First-principles data

| Compound | Space group | Case | Theory | Result |
|---|---|---|---|---|
| SrCuNiAs2 | I-4m2 | As-site Ge, substitution level 1/10 | PBE+rVV10L | density of states within about 0.4 eV of the Fermi energy 0.390 states/eV per atom |
| BaSrF2I2(010) surface | P21/m | 6.8 Å thick film | DFT-PBEsol | mean nearest-neighbour distance 2.662 Å; film thickness t from the outermost nuclear positions 4.940 Å; shortest nearest-neighbor distance 2.232 Å |
| K2La2SiC3O12 | Pm | - | DFT-PBEsol | mean bond length at the C site for 3-fold coordination 1.296 Å; mean bond length at the Si site for 3-fold coordination 1.571 Å |
| ordered W0.125Mo0.875N | Pmm2 | - | DFT-PBEsol | density of states within about 0.4 eV of the Fermi energy 0.398 states/eV per atom |
| In2CO | P3m1 | O-site H, substitution level 1/9 | DFT-PBE | cell length a 3.725 Å; unit-cell parameter c 5.692 Å; ⟨d⟩ from the doped site to its 4 NNs 2.399 Å; change in average atomic volume 0.400 % |
| Be2Co4GaGe(11-20) surface | R-3m | 5.8 Å thick film | DFT-PBEsol | work function φ 4.97 eV |
| TiNiGa(10-10) surface | P-62m | 11.6 Å thick film | DFT-r2SCAN | density of states within about 0.2 eV of the Fermi energy 0.756 states/eV per atom |
| HgZnSSe(11-20) surface | P3m1 | 4.0 Å thick film | DFT-PBEsol | mean nearest-neighbour distance 2.347 Å; film thickness t from the outermost nuclear positions 2.865 Å; shortest nearest-neighbor distance 2.238 Å |